A Zn dopant on a Sn site in rutile SnO2 (No. 136) (charge +2, spin 2, about C2v symmetry, nucleus: O with 1 Zn at 2.08 Å and 2 Sn at 2.19 Å, 2.9 Å from the atom with the most spin, mean of 2 alike) was studied in DFT-HSE06 (remark: a lower, rearranged state exists), where its ¹⁷O HFC principal value Aii (lowest in magnitude) equals 19.4 MHz, its ¹⁷O HFC principal value Aii (second largest in magnitude) equals 19.6 MHz, its ¹⁷O principal hyperfine coupling constant (largest in magnitude) equals -78.0 MHz and its core-polarisation term of the isotropic ¹⁷O HFCC equals 28.7 MHz.

Within DFT-r2SCAN, an unsupported 0.76-nm-thick nanosheet with (111) faces, made of CoSi (No. 198) (asymmetric 12-layer slab, Co-terminated top cut 0.71 Å above the underlying Si layer, ordered F adlayer of 3 atoms nm⁻² on top, 300 K, transport direction [10-1]) (remark: not checked against measurements; magnetic here, unlike the bulk, perhaps spuriously; functionals differ widely on its moments) is found to have a width-normalised ballistic conductance for a chemical potential shift of -0.2 eV of 1.35 G₀/nm, a width-normalised ballistic conductance for a chemical potential shift of -0.1 eV of 1.16 G₀/nm, a width-normalised ballistic conductance for a chemical potential shift of +0.1 eV of 2.26 G₀/nm and a width-normalised ballistic conductance for a chemical potential shift of +0.2 eV of 2.97 G₀/nm.

Within RPBE on r²SCAN geometries, In diffusion by exchange with a vacancy in TaB2 (No. 191) (Ta-site substitutional–vacancy pair, vacancy also on the Ta site) (remark: not checked against measurements; activation energies built on it missed their lab check) is found to have an Em in the (001) plane of 5.47 eV, an upper bound on the barrier to 3D long-range migration, Em of 7.57 eV and a peak energy of the highest impurity–vacancy exchange step, measured from the most strongly bound impurity–vacancy pair of 0.78 eV.

Within DD-PBE0 on HSE06 geometries, the F-Y pair (F_O–Y_Zr) in HfZrO4 (No. 7) (polar orthorhombic phase, Hf and Zr in alternate (001) planes, charge +1, spin 1/2, on the O site with 1 Hf and 2 Zr at a mean 2.11 Å, about C1 symmetry, nucleus: Zr with 7 O at 1.99 to 2.27 Å, 3.11 Å from the atom with the most spin) (remark: a lower, rearranged state exists) is found to have a quadrupolar coupling constant of ⁹¹Zr of 25.0 MHz and a ∫(ρ↑ − ρ↓) dV over the atom's Voronoi cell of -0.006 electrons.

An O atom (bonded to 3 In; 2.53 Å from the defect) at an O vacancy (charge 0; the missing O was bonded to 4 In; nearest metals In at 2.0 Å, In at 2.0 Å, In at 2.5 Å, In at 2.6 Å and In at 3.3 Å) in amorphous In-Zn oxide (In:Zn = 2:1) was studied in LAK on r²SCAN geometries (remark: such values missed their lab check; a learned potential made the glass; it may ionize in a larger cell; includes a lasting rearrangement of the glass), where its electric quadrupole coupling constant C_Q of the O-17 nucleus equals 4.35 MHz.

a single P adatom on clean tetragonal W2N(001) (β-Mo2N structure) was studied in r²SCAN+rVV10 (remark: this method missed its lab check on barriers; a lower route may have been missed; the slab's magnetism may be an artefact; the surface is metastable, as it has a lower form), where its Ea for hopping along the fast-diffusion direction equals 2.309 eV and its hopping diffusion barrier along the second easiest direction equals 2.309 eV.

the aqueous oxidation of the Si-H bond of SiH2(GeH3)-H (a cluster model of SiGe) by ClO⁻ (3 further explicit waters, etchant at 1 mol/L, multistep oxidation) was studied in PBE0-D3(BJ)/SMD//B3LYP-D4 (remark: this method missed its lab check), where its G(reactant complex) − G(separated reactants) at 25 °C equals 30.6 kJ mol⁻¹, its G(TS1) − G(separated reactants) for Si–O formation at 25 °C equals 47.4 kJ mol⁻¹, its Gibbs free energy of the intermediate (adduct) relative to the separated reactants at 25 °C equals 43.0 kJ mol⁻¹, its free energy of the second transition state with respect to the isolated reactants, H–O bond making, Si–H bond breaking and O–Cl bond breaking, 25 °C equals 70.4 kJ mol⁻¹ and its relative Gibbs energy of the post-reaction complex (25 °C, separated reactants as zero) equals -364.9 kJ mol⁻¹.

Within r²SCAN-D4//ωB97X-D3(BJ), the gas-phase ion-pair formation e⁻ + LaCp2Br → LaCp2⁺ + Br⁻ + e⁻ (remark: not checked against measurements) is found to have a thermochemical onset at 0 K of 6.10 eV.